Calculated properties

Formula & Space group & Case & measured & Functional & Remark & Result \\
\hline
Co₃NiCu₂In₂ & Fmmm & - & - & r2SCAN meta-GGA & - & net moment 0.6 μB/atom \\
Sn₃S₂Se₄ & Cm & - & - & rVV10 & - & lowest optical phonon at the zone centre (negative if imaginary) 47.74 cm⁻¹ \\
HfSe₂Br₂ & C2/m & - & - & rVV10 & doubtful & hole mass (harmonic mean over directions) 1.296 m_e \\
ZrMo₂C₂ & Immm & - & - & DFT-LDA & - & density of states within about 0.2 eV of the Fermi level 0.571 states/eV per atom \\
CaPdTe & F4̄3m & - & - & r2SCAN0 & - & calculated smallest direct gap 1.743 eV \\
Ba₂ScTaO₆ & P4/mmm & - & - & SevenNet-0 (machine-learned potential) & without LO-TO splitting & top optical phonon 742 cm-1 \\
InBSb2 & P-4m2 & +1% uniaxial strain along [100] & - & PET-OMat-S (machine-learned potential) & - & volume 26 Å³/atom \\
YHgO6I & P312 & - & - & r2SCAN+D3(BJ) & - & lowest optical phonon at the zone centre (negative if imaginary) -37.74 cm⁻¹; mean electronic relative permittivity 4.038; long-wavelength refractive index (mean over directions) 2.010; birefringence (extraordinary less ordinary index) -0.144 \\
BaCuSn & P63/mmc & - & - & r2SCAN meta-GGA & - & volume 30 Å³/atom \\
CaMg₂P₂O₈ & P3̄ & - & - & DFT (PBEsol) & - & energy of formation -2.8 eV/atom \\
BaSrCaMoO₆ & F4̄3m & - & - & r2SCAN meta-GGA & - & lowest optical phonon at the zone centre (negative if imaginary) -152.8 cm⁻¹; mean electronic relative permittivity 4.370; long-wavelength refractive index (mean over directions) 2.091; birefringence (extraordinary less ordinary index) 0.000 \\
Zr₂SeS & Imma & - & - & optB88-vdW & - & density of states within about 0.4 eV of the Fermi level 0.639 states/eV per atom \\
L12 Fe₃Pt & Pm3̄m & +2.4% biaxial strain in the (110) plane & unstrained Fe3Pt (Cu3Au type, Pm-3m): saturation moment per atom 2.24 μB (0 K, ordered state) & DFT (PBEsol) & - & net moment 2.1 μB/atom \\
Ti₂GaC & R3̄m & - & - & r2SCAN meta-GGA & - & volume 14 Å³/atom \\
orthorhombic germanium telluride & - & +3% biaxial strain in the (001) plane & unstrained GeTe (rhombohedral, R3m): highest zone-centre phonon 122 cm⁻¹ (A1 mode, Raman) & r2SCAN+rVV10 & without LO-TO splitting & top optical phonon 168 cm-1 \\
Ti₂Zn & P6₃/mmc & on the lattice of Ti2Al & - & HISS & doubtful: the cells may be in different spin or electronic states, so their differences needn't come from the stated change & net moment 0.7 μB/atom \\